| compound | case | method | remark | result |
|---|---|---|---|---|
| N-on-O substitution close to the Al2O3/GaN(0001) heterointerface | N-face (000-1) GaN/a-Al2O3 interface 2, site 1.8 Å into the Al2O3, bonded to 3 Al | r2SCAN | one site in one model; one charge is only metastable; the glass itself may hold the carrier; the same calculation in HSE06 missed its lab check | thermodynamic charge-state transition energy (+1/0) from the valence band top of GaN -0.21 eV |
| (V_N + F) near the interface of GaN(0001) with overlying Al2SiO5 | 1.5 Å from the Al2SiO5/Ga-face GaN(0001) interface (interface 1), on the GaN side | TASK | one site in one model; a metastable level in HSE06; the same calculation in HSE06 missed its lab check | thermodynamic charge-state transition energy (+2/+1) from the valence band top of GaN 2.28 eV |
| interface-adjacent O interstitial in the HfO2/GaN(0001) heterostructure | 3.5 Å into a-HfO2, interface 1 = Ga-face (0001) GaN in contact with HfO2, 3 Hf + 1 O bonding in the 0 charge state, 4 Hf bonding in the -2 charge state | HISS | one site in one model; a metastable level in HSE06; includes a wider rearrangement of the stack; not converged with the cell's size; the same calculation in HSE06 missed its lab check | thermodynamic charge-state transition energy (0/-1) from the valence band top of GaN 1.63 eV; thermodynamic charge-state transition energy (-1/-2) from the valence band top of GaN 0.15 eV |
| interstitial H near the interface of Si3N4 on the polar faces of GaN | Ga-face (0001) GaN/amorphous Si3N4 interface 1, 1.0 Å on the a-Si3N4 side, bonded to 1 N in charge state +1, to 1 Si in charge state -1 | r2SCAN | one site in one model; one charge is only metastable; the defect moves or rebonds away from this site; the same calculation in HSE06 missed its lab check | thermodynamic charge-state transition energy (+1/0) from the valence band top of GaN 3.71 eV |
| V_O–F complex near the SiO2/polar GaN interface | N-face (000-1) GaN/a-SiO2 interface 2, 1.4 Å into the SiO2 | HISS | one site in one model; one charge is only metastable; the same calculation in HSE06 missed its lab check | thermodynamic charge-state transition energy (+1/0) from the valence band top of GaN 4.32 eV |